Computed values

Formula & Case & Method & Remark & Result \\
\hline
SiOCH model surface of methylated a-SiO₂ (2.8 Si-CH₃/nm², 1.4 OH/nm²) & reaction O-H* + MoCl5 → O-MoCl4* + HCl at a full inhibitor layer of (dimethylamino)trimethylsilane (bound by SiMe3(NMe2) + H* → SiC3H9* + C2H7N; 0.7 per nm²), 1.45 nm² cell & rev-vdW-DF2//r2SCAN+rVV10 & not checked against measurements; one patch of a glass that a learned potential made; the slab may have a lower form & transition-state energy (relative to the separated reactants) 1.62 eV; activation barrier (from the adsorbed state) 2.09 eV; shift of the transition-state energy by the inhibitor (inhibited less uninhibited surface, each at its best site) 1.68 eV; reaction energy (from the separated reactants to the adsorbed products) 0.76 eV; reaction energy (from the separated reactants to the separated products) 0.98 eV \\
clean (110) surface of tungsten & reaction [CHO2]* + MoCl5 → Cl* + [CHO2]MoCl4* at a full inhibitor layer of HCOOH (bound by HCOOH → CHO2* + ½ H2; 7.4 per nm²), 1.48 nm² cell & rev-vdW-DF2//r2SCAN+rVV10 & not checked against measurements & transition-state energy (relative to the separated reactants) -0.18 eV; activation barrier (from the adsorbed state) 1.50 eV; reaction energy (from the separated reactants to the adsorbed products) -1.14 eV \\
clean (0001) surface of ruthenium & reaction Ti(NMe2)4 → Ti(NMe2)3* + NMe2* (Ti(NMe2)4 = tetrakis(dimethylamido)titanium), 1.01 nm² cell & rev-vdW-DF2//r2SCAN+rVV10 & r2SCAN+rVV10 missed its lab check on barriers & transition-state energy (relative to the separated reactants) -2.31 eV \\
amorphous Si3N4 with 4.3 NH2 and 4.3 NH per nm² & reaction RuO4 → RuO4* (in which the surface's Si-N bond parts) at a full inhibitor layer of methanesulfonic acid (bound by MeSO3H + NH2* → CH3SO3* + NH3; 3.4 per nm²), 1.16 nm² cell & rev-vdW-DF2//r2SCAN+rVV10 & not checked against measurements; a structure isn't fully relaxed; from a constrained structure, not a true saddle; its edge-sharing tetrahedra may be unusually reactive; its electronic state is in doubt; one patch of a glass that a learned potential made; other bonds change too; the slab has a lower form & transition-state energy (relative to the separated reactants) 5.20 eV; activation barrier (from the adsorbed state) 5.63 eV; shift of the transition-state energy by the inhibitor (inhibited less uninhibited surface, each at its best site) 4.87 eV \\
non-crystalline SiBCN with 8 atom % H (represented by Si₂₈B₂₄N₅₄C₈H₁₀) & reaction Si-N + HF → Si-F + H-N of one molecule with one Si-N bond, at one 1.86 Å bond picked for a low transition state, with the attacked Si bonded to 3 N and 1 C, and the leaving N to 3 Si at angles of 107° and 119° to the bond & rev-vdW-DF2 on r2SCAN+rVV10 geometries & barely checked against measurements; the glass is a bond-switching model; this glass's gap and easiest reactions may be those of defects; probably about 0.2 eV too low, to judge by coupled cluster on molecules; the attacked bond doesn't fully break & transition-state energy (relative to the free gas and the empty glass) -0.68 eV; activation barrier (from the molecule's lowest state beside the bond) 0.16 eV \\
amorphous organosilicate dielectric (SiCOH) averaging 0.67 methyl groups per silicon atom (simulated as Si₂₇C₁₈O₄₅H₅₄) & reaction Si-O + HF → Si-F + H-O of one molecule with one Si-O bond, mean over 3 typical bonds & PBE0-D3(BJ) on r2SCAN+rVV10 geometries & barely checked against measurements; the glass is a bond-switching model; probably about 0.2 eV too low, to judge by coupled cluster on molecules & transition-state energy (relative to the free gas and the empty glass) 1.07 eV; activation barrier (from the molecule's lowest state beside the bond) 1.19 eV \\
bare (100) face of TiN & reaction [C4H9S]* + ZrCl4 → Cl* + [C4H9S]ZrCl3 at a full inhibitor layer of butanethiol (bound by BuSH → C4H9S* + ½ H2; 5.6 per nm²), 1.78 nm² cell & optB88-vdW//r2SCAN+rVV10 & not checked against measurements; from a constrained structure, not a true saddle; the reference layer relaxed to a lower form; the top may be a constrained point on the way into the layer & transition-state energy (relative to the separated reactants) 2.37 eV; activation barrier (from the adsorbed state) 2.82 eV \\
amorphous InGaZnO₄ film surface with an areal OH density of 6.9/nm² & reaction O-H* + MoO2Cl2 → O-MoOCl2(OH)*, 1.16 nm² cell & ωB97M-V//r2SCAN+rVV10 & r2SCAN+rVV10 missed its lab check on barriers; a lower path may exist; one patch of a glass that a learned potential made; the slab has a lower form & transition-state energy (relative to the separated reactants) -1.15 eV \\
amorphous HfO₂ film surface with an areal OH density of 6.7/nm² & reaction O-H* + HfCp(NMe2)3 → O-Hf(C5H5)(NMe2)2* + HNMe2 (HfCp(NMe2)3 = (cyclopentadienyl)tris(dimethylamido)hafnium) at a full inhibitor layer of butanoic acid (bound by nPrCOOH + OH* → C4H7O2* + H2O; 5.0 per nm²), 1.19 nm² cell & rev-vdW-DF2//r2SCAN+rVV10 & not checked against measurements; from a constrained structure, not a true saddle; one patch of a glass that a learned potential made & transition-state energy (relative to the separated reactants) 8.36 eV; activation barrier (from the adsorbed state) 9.01 eV; shift of the transition-state energy by the inhibitor (inhibited less uninhibited surface, each at its best site) 9.76 eV \\
amorphous Si₄₀C₄₄H₆₀ (SiC:H, [H] = 42 at.%) & reaction Si-H + HCl → Si-Cl + H2 of one molecule with one Si-H bond, at one 1.49 Å bond picked for a low transition state, with the attacked Si bonded to 1 H and 3 C, and the leaving H to 1 Si & r2SCAN+rVV10 & barely checked against measurements; the glass is a bond-switching model; probably about 0.2 eV too low, to judge by coupled cluster on molecules & transition-state energy (relative to the free gas and the empty glass) 0.70 eV; activation barrier (from the molecule's lowest state beside the bond) 0.88 eV \\
amorphous Al₂O₃ film surface with an areal OH density of 7.2/nm² & reaction HBpin → B(pin)* + H* (HBpin = pinacolborane), 1.11 nm² cell & ωB97M-V//r2SCAN+rVV10 & r2SCAN+rVV10 missed its lab check on barriers; one patch of a glass that a learned potential made; the slab has a lower form & transition-state energy (relative to the separated reactants) -0.52 eV \\
hydroxylated m-ZrO₂(1̄11) surface (4.5 bridging OH/nm²) & reaction O-[C3H9Si]* + Ru(EtCp)2 → O-Ru(EtCp)* + [C3H9Si]EtCp (Ru(EtCp)2 = bis(ethylcyclopentadienyl)ruthenium) at a full inhibitor layer of (dimethylamino)trimethylsilane (bound by SiMe3(NMe2) + H* → SiC3H9* + C2H7N; 3.0 per nm²), less one molecule per cell,, 1.33 nm² cell & ωB97M-V//r2SCAN+rVV10 & not checked against measurements; from a constrained structure, not a true saddle & transition-state energy (relative to the separated reactants) 4.68 eV; activation barrier (from the adsorbed state) 5.96 eV \\
bare Mo(110) & reaction Mo(NtBu)2(NMe2)2 → Mo(NtBu)(NMe2)2* + NtBu* (Mo(NtBu)2(NMe2)2 = bis(tert-butylimido)bis(dimethylamido)molybdenum) at a full inhibitor layer of (dimethylamino)trimethylsilane (bound by SiMe3(NMe2) → SiC5H14N* + ½ H2; 2.0 per nm²), less one molecule per cell,, 1.54 nm² cell & r2SCAN+rVV10 & not checked against measurements; the inhibitors move aside, over an unknown barrier & transition-state energy (relative to the separated reactants) -2.80 eV; activation barrier (from the adsorbed state) 0.47 eV; shift of the transition-state energy by the inhibitor (inhibited less uninhibited surface, each at its best site) 2.03 eV; reaction energy (from the separated reactants to the adsorbed products) -3.46 eV \\
amorphous WO₃ with 4.1 × 10¹⁴ OH/cm² (model of W native oxide) & reaction O-H* + Ru(EtCp)2 → O-Ru(EtCp)* + EtCpH (Ru(EtCp)2 = bis(ethylcyclopentadienyl)ruthenium) at a full inhibitor layer of bis(dimethylamino)dimethylsilane (bound by SiMe2(NMe2)2 + 2 H* → SiC4H13N* + C2H7N; 2.0 per nm²), less one molecule per cell,, 1.46 nm² cell & optB88-vdW//r2SCAN+rVV10 & not checked against measurements; from a constrained structure, not a true saddle; one patch of a glass that a learned potential made & transition-state energy (relative to the separated reactants) 0.47 eV; activation barrier (from the adsorbed state) 1.87 eV; shift of the transition-state energy by the inhibitor (inhibited less uninhibited surface, each at its best site) 0.86 eV \\
amorphous SiO₂ containing one OH for every six silicon atoms (simulated as Si₃₆O₇₅H₆) & reaction Si-O + HF → Si-F + H-O of one molecule with one Si-O bond, mean over 3 typical bonds & rev-vdW-DF2 on r2SCAN+rVV10 geometries & barely checked against measurements; the glass is a bond-switching model; probably about 0.2 eV too low, to judge by coupled cluster on molecules; at some sites the attacked bond doesn't fully break & transition-state energy (relative to the free gas and the empty glass) 0.97 eV; activation barrier (from the molecule's lowest state beside the bond) 1.06 eV \\
native oxide of molybdenum, modeled as amorphous MoO₃ with 4.1 OH per nm² & reaction O-[C6H11]* + MoO2Cl2 → O-MoOCl2(O[C6H11])* at a full inhibitor layer of 3-hexyne (bound by hexyne + H* → C6H11*; 2.7 per nm²), 1.46 nm² cell & optB88-vdW//r2SCAN+rVV10 & not checked against measurements; one patch of a glass that a learned potential made & transition-state energy (relative to the separated reactants) 0.51 eV; activation barrier (from the adsorbed state) 1.29 eV; reaction energy (from the separated reactants to the adsorbed products) -0.89 eV \\